{"formula": "CGeSn₂", "sg": "Pmm2", "xc": "DFT-PBE", "volume [Å³/atom]": 22.5}